First-principles data

We ran GGA-PBEsol on the FeRhAl2 (110) surface (P4/mmm) (film thickness 6.2 Å) and found that its E_surf is 2.33 J/m2. We ran GGA-PBEsol on the TiRu3P2 (110) surface (Pmc21) (film thickness 9.8 Å) and found that its E_surf is 2.52 J/m2. We ran GGA-PBEsol on the (100) surface of Re3Ru (Imm2) (5.5 Å film) and found that its E_surf is 3.71 J/m2. We ran PET-OMat-S (machine-learned potential) on the RhNi3Al4 (110) surface (P4/mmm) (film thickness 4.1 Å) and found that its E_surf is 1.65 J/m2. When the (100) surface of CaRu2C2 (I4/mmm) (7.5 Å film) is calculated with GGA-PBEsol, the E_surf is 1.72 J/m2. We ran r²SCAN on the MgTaRuIr (110) surface (F-43m) (film thickness 6.6 Å) and found that its E_surf is 2.55 J/m2. When the (010) surface of Y2ScN3 (Immm) (9.5 Å film) is calculated with GGA-PBEsol, the E_surf is 1.12 J/m2. We ran PET-MAD-S 1.6 (machine-learned potential) on the VTaC2 (100) surface (C2/m) (film thickness 19.4 Å) and found that its E_surf is 1.54 J/m2. We ran HSE06 on the CaRuCoSi2 (100) surface (I-4m2) (film thickness 8.0 Å) (remark: doubtful: it includes the strain energy of another functional's geometry) and found that its E_surf is 2.03 J/m2. We ran r2SCAN+rVV10 on the Ta4Cr (100) surface (I4/m) (film thickness 7.2 Å) and found that its E_surf is 3.42 J/m2. We ran GGA-PBEsol on the BaCu2Al (010) surface (Pmmn) (film thickness 6.9 Å) and found that its E_surf is 1.00 J/m2. When the YbSn3 (111) surface (Pm-3m) (film thickness 5.3 Å) is calculated with SevenNet-l3i5 (machine-learned potential), the E_surf is 0.32 J/m2.